Calculations on Cs2KAsO4 (P21/m) with HSE06 yield a theoretical band gap of 5.43 eV.